LiBiO2(OH)2 (C2/c), (110) surface by r²SCAN+D4 => surface energy 0.53 J/m2
alpha-thorium(100) surface by r2SCAN meta-GGA => surface energy 1.18 J/m2
Cu₃Mg₂SbO₆(100) surface (No. 12) by r2SCAN meta-GGA => surface energy 1.04 J/m2
K₁₄Pb₁₇O₂₄ (potassium lead oxide) (No. 1), (101)-oriented surface by r2SCAN meta-GGA => surface energy 0.41 J/m2